We ran r²SCAN on Ru$_2$CoTa in P4/mmm, no. 123 and found that its nearest neighbours (Co–Ru) is 2.68 Å and its nearest neighbours (Ta–Ru) is 2.68 Å.

When Ca4Pd2PtAg in R-3m is calculated with r²SCAN, the mean interband ε2 from 800 to 2500 nm is 33.